Calculated properties

[r²SCAN] Mg₃Y₃Zn₂Al [P31m]: near-Fermi-level density of states (DOS, window half-width ≈ 0.4 eV) = 0.583 states/eV per atom
[N12] BaMg₆Ag₄ [P-6m2], neutral antisite Ag on the Mg sublattice (Ag_Mg) (12-fold site), 33-atom cell: near-Fermi-level density of states (DOS, window half-width ≈ 0.4 eV) = 0.528 states/eV per atom
[WC] ZrTaNb₄N₆ [P3m1], W dopant on a Nb site (W_Nb) (site 4 of 4), 1 in 16: near-Fermi-level density of states (DOS, window half-width ≈ 0.4 eV) = 0.251 states/eV per atom
[WC] In₃Te₄ [P-43m], Sn dopant on an In site (Sn_In), 1 in 12: near-Fermi-level density of states (DOS, window half-width ≈ 0.4 eV) = 0.437 states/eV per atom